Computed values

Crystal; Space group; System; Method; Remark; log₁₀ cv for 50% O trapping at 100 °C (cv in vacancies per host atom); log₁₀ cv for 50% O trapping at 400 °C (cv in vacancies per host atom); log₁₀ cv for 50% O trapping at 800 °C (cv in vacancies per host atom)
hexagonal HfB2; P6/mmm; O trapped at a vacancy of B; RPBE on rescaled r²SCAN geometries; not checked against measurements; -39.6; -22.3; -14.3